Computed values

DFT-r2SCAN gives Sc4InN5 (I4/m, tetragonal) a formation energy of -1.7 eV per atom.

DFT-HSE06 predicts that Nb6C2O3N (Cm, monoclinic) has a formation energy of -1.3 eV per atom.

PET-MAD-S 1.6 (machine-learned potential) predicts that Ge3Si4 (R-3m, rhombohedral) has a formation energy of 0.0 eV per atom.

DFT-r2SCAN gives IrAsS (Pca21) a formation energy of -0.7 eV per atom.

DFT-PBEsol predicts that NbPd3Zn2 (P4/mmm, tetragonal) has a formation energy of -0.5 eV per atom.

PBEsol+D3(BJ) gives CaSn2Bi (P4/mmm, tetragonal) (remark: doubtful: it includes the strain energy of another functional's geometry) a formation energy of -0.5 eV per atom.

r2SCAN+D3(BJ) predicts that SrCaNBr (R-3m) (remark: doubtful: it includes the strain energy of another functional's geometry) has a formation energy of -1.7 eV per atom.

PET-OMat-S (machine-learned potential) gives Mn4Fe2GeSi (P-4m2) a formation energy of -0.3 eV per atom.

vdW-DF3-opt2 gives InGaAlN3 (Cmc21, orthorhombic) (remark: doubtful: it includes the strain energy of another functional's geometry) a formation energy of -0.7 eV per atom.

DFT (LDA) predicts that LiCa2La3Co3Cu3 (C2, monoclinic) (remark: doubtful: it includes the strain energy of another functional's geometry) has a formation energy of 0.0 eV per atom.

OFR2 gives BaSn2F6 (Immm, orthorhombic) (remark: doubtful: it includes the strain energy of another functional's geometry) a formation energy of -2.7 eV per atom.

DFT-PBEsol predicts that NaAlTe2 (I4/mcm, tetragonal) has a formation energy of -0.7 eV per atom.

r2SCAN+rVV10 gives AcCuTeO6 (P312) a formation energy of -1.9 eV per atom.

DFT-r2SCAN predicts that CaLiScIn (F-43m) has a formation energy of -0.3 eV per atom.

r2SCAN-L predicts that TiCd2Sn (P4/mmm, tetragonal) has a formation energy of 0.0 eV per atom.

r2SCAN+rVV10 predicts that V2Ru3In (P4/mmm, tetragonal) has a formation energy of -0.3 eV per atom.

DFT-HSE06 predicts that Zn4Hf4BiSb3 (I4mm, tetragonal) has a formation energy of -0.4 eV per atom.

PET-OMat-S (machine-learned potential) predicts that Hf2PdIn (P4/mmm, tetragonal) has a formation energy of -0.4 eV per atom.

DFT (LDA) gives Zn6S2Te3Se (Cm, monoclinic) (remark: doubtful: it includes the strain energy of another functional's geometry) a formation energy of -0.6 eV per atom.

WC predicts that Sc2TiInO (P4/mmm, tetragonal) (remark: doubtful: it includes the strain energy of another functional's geometry) has a formation energy of -1.4 eV per atom.

DFT-HSE06 gives LaAg3AuIn (R3m, rhombohedral) a formation energy of -0.4 eV per atom.

MACE-MPA-0 (machine-learned potential) gives Sr2Mo4Si3GeC2 (I4mm, tetragonal) a formation energy of -0.3 eV per atom.

DFT-r2SCAN predicts that NbVPt8 (Cmmm) has a formation energy of -0.4 eV per atom.

DFT-PBEsol predicts that RbK3Zn2Se4 (Cm, monoclinic) has a formation energy of -1.0 eV per atom.